Sr₃Mg₂P₄ (C2/m, monoclinic) by r²SCAN -> bulk over shear modulus 1.48, longitudinal sound speed 5.54 km/s, transverse sound speed 3.30 km/s, mean sound speed 3.65 km/s, Debye temperature 374 K, minimum lattice thermal conductivity 0.80 W/(m K)